Calculated properties

KCa$_{3}$GaAl$_{2}$Ge$_{3}$O$_{14}$ in Cm, no. 8, gap: G0W0; the Bethe-Salpeter equation (on r²SCAN's bands, from G0W0's gap); theoretical optical gap (first bright exciton, based on the G₀W₀ band gap) 5.43 eV
K11In(PO4)4 in P1, gap: G0W0; the Bethe-Salpeter equation (on r²SCAN's bands, from G0W0's gap); theoretical optical gap (first bright exciton, based on the G₀W₀ band gap) 5.24 eV
Dy$_{4}$Mg$_{2}$ZrGeO$_{12}$ in P$\bar{1}$, no. 2, gap: G0W0; the Bethe-Salpeter equation (on r²SCAN's bands, from G0W0's gap) (remark: 4f levels left out); theoretical optical gap (first bright exciton, based on the G₀W₀ band gap) 6.02 eV
NH4Na2Tl3Be2InAlF14 in P1; the Bethe-Salpeter equation (on r²SCAN's bands, from G0W0's gap); theoretical optical gap (first bright exciton, based on the G₀W₀ band gap) 5.53 eV
LiSbO2 in C2/c; the Bethe-Salpeter equation (on r²SCAN's bands, from G0W0's gap); theoretical optical gap (first bright exciton, based on the G₀W₀ band gap) 4.19 eV
BaYInWO$_{6}$ in R3m, no. 160; the Bethe-Salpeter equation (on r²SCAN's bands, from G0W0's gap); theoretical optical gap (first bright exciton, based on the G₀W₀ band gap) 2.93 eV
TeSe$_{2}$O$_{6}$ in Pa$\bar{3}$, no. 205, gap: G0W0; the Bethe-Salpeter equation (on r²SCAN's bands, from G0W0's gap); theoretical optical gap (first bright exciton, based on the G₀W₀ band gap) 3.48 eV
GaBCH$_{3}$F$_{3}$ in P$\bar{3}$m1, no. 164, gap: G0W0; the Bethe-Salpeter equation (on r²SCAN's bands, from G0W0's gap); theoretical optical gap (first bright exciton, based on the G₀W₀ band gap) 6.96 eV
BaTeF$_{6}$ in P$\bar{1}$, no. 2, gap: G0W0; the Bethe-Salpeter equation (on r²SCAN's bands, from G0W0's gap); theoretical optical gap (first bright exciton, based on the G₀W₀ band gap) 6.10 eV
SiO(SeO$_{3}$) in Pnma, no. 62, gap: G0W0; the Bethe-Salpeter equation (on r²SCAN's bands, from G0W0's gap); theoretical optical gap (first bright exciton, based on the G₀W₀ band gap) 5.26 eV
LiDy$_{4}$MgHfTaO$_{12}$ in P$\bar{1}$, no. 2, gap: G0W0; the Bethe-Salpeter equation (on r²SCAN's bands, from G0W0's gap) (remark: 4f levels left out); theoretical optical gap (first bright exciton, based on the G₀W₀ band gap) 5.65 eV
rhombohedral Ba$_{2}$BiSbO$_{6}$; the Bethe-Salpeter equation (on r²SCAN's bands, from G0W0's gap); theoretical optical gap (first bright exciton, based on the G₀W₀ band gap) 4.02 eV
Mg$_{2}$Al$_{3}$O$_{6}$ in I$\bar{4}$3m, no. 217, gap: G0W0; the Bethe-Salpeter equation (on r²SCAN's bands, from G0W0's gap); theoretical optical gap (first bright exciton, based on the G₀W₀ band gap) 3.26 eV
Li3Sr2InO4 in R3m, gap: G0W0; the Bethe-Salpeter equation (on r²SCAN's bands, from G0W0's gap); theoretical optical gap (first bright exciton, based on the G₀W₀ band gap) 2.37 eV
RbBa$_{2}$SiO$_{4}$F in I4/mcm, no. 140, gap: G0W0; the Bethe-Salpeter equation (on r²SCAN's bands, from G0W0's gap); theoretical optical gap (first bright exciton, based on the G₀W₀ band gap) 6.72 eV
NaNO in P21/c; the Bethe-Salpeter equation (on r²SCAN's bands, from G0W0's gap); theoretical optical gap (first bright exciton, based on the G₀W₀ band gap) 4.11 eV
Bi$_{2}$O$_{2}$(SO$_{4}$) in C2/c, no. 15, gap: G0W0; the Bethe-Salpeter equation (on r²SCAN's bands, from G0W0's gap); theoretical optical gap (first bright exciton, based on the G₀W₀ band gap) 4.41 eV